| Formula | Symmetry | System | Theory | Remark | Result |
|---|---|---|---|---|---|
| wurtzite AlN | P63mc, No. 186 | neutral aluminum-site vacancy, -0.5% biaxial strain in the (0001) plane, 36-atom supercell | GGA-PBEsol | - | net spin moment of the cell 3.001 μB; largest spin moment on one atom 0.415 μB |
| Cd4Zn4S6TeSe | Fmm2 | - | GGA-PBE | - | density 4.698 g/cm³; mean distance to the nearest neighbour 2.458 Å; lattice constant a 8.146 Å; lattice constant b 8.224 Å; lattice constant c 23.43 Å; mean distance from Se to its 4 nearest neighbours 2.575 Å |
| alpha-cristobalite GeO2 | P41212 | (001) surface, 5.4 Å film | HSE06@PBE | - | electron affinity 5.65 eV |
| monoclinic Hf3ZrSe8 | P2/m, No. 10 | isolated sheet, 2 layers thick | GGA-PBE | - | theoretical smallest direct gap 0.365 eV |
| NbWSi4 | C2/m | (100) surface, 12.1 Å film | GGA-PBE | - | surface energy 2.08 J/m2 |
| orthorhombic TaNbAsP(0 1 0) surface | Imm2, No. 44 | 6.8 Å thick film | GGA-PBE | - | mean distance to the nearest neighbour 2.522 Å; distance between the film's outermost nuclei 5.645 Å; shortest distance between two atoms 2.476 Å |
| Nb2WCo9 | R3m | - | GGA-PBEsol | - | formation energy -0.20 eV/atom |
| tetragonal NiZnAl4(1 0 0) surface | I422, No. 97 | 6.0 Å thick film | DFT-LDA | - | work function 4.39 eV |
| monoclinic BiSbAs2O8 | Pm, No. 6 | silicon substituting for arsenic (site 2 of 2), sublattice concentration 1/6 | rVV10 | doubtful | substitution energy -3.29 eV |
| tetragonal Ta2Co(1 0 1) surface | I4/mcm, No. 140 | 9.7 Å thick film | revPBE | - | work function 3.67 eV |
| trigonal Li2F(11-20) surface | P-3m1, No. 164 | 4.3 Å thick film | GGA-PBE | - | density of states within about 0.2 eV of the Fermi level 0.244 states/eV per atom |
| BaMn2P2 | - | (101)-oriented film, ≈7 Å thick, P → Sb substitution at the outermost P sites | RPBE | - | magnetic moment 0.89 μB/atom |
| monoclinic ZnSnO3 | C2/m, No. 12 | - | GGA-PBE | - | shear modulus (Hill average) 32.90 GPa; Young's modulus (Hill average) 85.54 GPa; Poisson's ratio (Hill average) 0.300; longitudinal speed of sound in a polycrystal 4.612 km/s; transverse speed of sound in a polycrystal 2.465 km/s |
| rhombohedral YSc3InN5 | R3m, No. 160 | silicon substituting for nitrogen (site 4 of 5), sublattice concentration 1/15 | GGA-PBEsol | - | theoretical widest gap near the Fermi level 0.306 eV; theoretical gap between filled and empty levels 0.000 eV |
| monoclinic Hf2Sn2Se3S5 | Cm, No. 8 | isolated sheet, 2 layers thick | rVV10 | - | theoretical band gap 0.00 eV |
| monoclinic B5N2P2As | Cm, No. 8 | neutral arsenic-site vacancy, 40-atom host supercell | r²SCAN | - | net spin moment of the cell 1 μB; largest spin moment on one atom 0.295 μB |